DFT results

Q: What does PBEsol give for Te_As (q = 0) (site 1 of 2) in Y6As3TeS2 [C2/m] (36 atoms per supercell, pure elements as reference) (remark: doubtful: it relaxed to a cell whose proportions differ from the given one's by over 8%)?
A: The defect formation energy is 1.04 eV.

Q: What does PET-OMat-S (machine-learned potential) give for LaPd4In2 [I4/mmm]?
A: The energy of formation is -0.69 eV/atom.

Task: estimate the HSE06 result for CsCrI3 [Pbcn].
Answer: calculated gap between filled and empty levels 1.512 eV and largest spin moment on one atom 3.813 μB
When CsCrI3 (β, Pbcn) is measured, the ordered moment is 3.16 μB (for Cr, 1.2 K, neutron diffraction).

Task: estimate the HSE06 result for KTlS3 [Cc].
Answer: lattice constant a 7.263 Å, lattice constant b 10.37 Å and lattice constant c 7.409 Å

Q: What does MACE-MPA-0 (machine-learned potential) give for Al_i (q = 0) in CoAl2 [P4/mmm] (24-atom simulation cell, Al-rich chemical potentials) (remark: doubtful)?
A: The defect formation energy is 0.60 eV.

Q: What does r2SCAN give for V_Zn (q = 0) (next to 4 Te) in CdZn2STe2 [P3m1] (24-atom supercell)?
A: The mean outward shift of the defect site's first shell of neighbours is -0.134 Å and the largest shift of a host atom is 0.214 Å.

Q: What does LDA give for V_Pt (q = 0) (11-fold site) in Pt5AgSi [P4/mmm] (28-atom supercell)?
A: The density of states within about 0.4 eV of the Fermi level is 0.730 states/eV per atom.

Task: estimate the HSE06 result for Y2Te3 [Fddd].
Answer: calculated band gap 1.26 eV

Task: estimate the HSE06 result for Cs5CuBi2 [R-3m].
Answer: calculated smallest direct gap 1.346 eV

Task: estimate the vdW-DF2 result for S substituting for Ge in diamond-cubic Ge [Fd-3m] (1 in 54) (remark: doubtful: it includes the strain energy of another functional's geometry).
Answer: substitution energy 0.38 eV

Q: What does WC give for Pb_Sb (3-fold site) in a sheet of Sc2Sb2Se3Te3 (dopant: Pb, 12.5%) (remark: doubtful)?
A: The work function is 5.02 eV.

Q: What does PET-OMat-S (machine-learned potential) give for Ru_Ir (site 1 of 2) in SrIr2P2 [P3_2] (1 out of 18)?
A: The substitution energy is -0.05 eV.